Computed values

[r2SCAN+rVV10] non-crystalline HfSiO4, reaction Si-O + H2S → Si-SH + H-O of one molecule with one Si-O bond, once the molecule has reacted with one 1.6 Å bond between the attacked Si (bonded to 4 O) and the leaving O (bonded to 2 Si, bond angle 130°), selected for its low transition state (remark: a learned potential made the glass; the molecule splits at another bond first; the attacked bond doesn't fully break): d(Si–O) between the attacked and leaving atoms = 1.86 Å, Si–S distance (attacked atom to the molecule's S) = 2.16 Å, interatomic distance between the reacting molecule's S and the migrating H = 3.04 Å, leaving O–transferred H separation = 1.00 Å